Computed values

When the reaction cyclo[CCHCH(O)CHCH]* → cyclo[CCCH(O)CHCH]* + H* on Ru(10-11) is calculated with RPBE//rev-vdW-DF2, the activation barrier from the adsorbed reactant is 0.97 eV. We ran optB88-vdW//rev-vdW-DF2 on the dissociation of adsorbed CH₃CNHCH₃ into adsorbed CH₃CNHCH₂ and H on Rh(111) (remark: the same calculation in rev-vdW-DF2 missed its lab check) and found that its activation barrier from the adsorbed reactant is 0.96 eV. We ran rev-vdW-DF2 on Al(CH₃)₃(ads) → Al(CH₃)₂(ads) + CH₃(ads) on F-covered Mo(110), initial F coverage 10.7 atoms nm⁻² (in-plane cell area 1.12 nm²) (remark: this method missed its lab check on clean surfaces' barriers; the layer rearranges into a higher form than its reference, and a lower one may exist; the layer has a lower arrangement that the search missed; the saddle has no imaginary mode on a rigid slab) and found that its activation barrier from the adsorbed reactant is 0.21 eV.